r²SCAN+rVV10 gives the reaction InCl(g) → InCl* (adsorption of a growth species) on pristine GaP(110) (1.25 nm² cell) (remark: charges from the smooth valence density) a Bader charge of the adsorbed In atom of 0.81 e and a Bader charge of the adsorbed Cl atom of -0.60 e.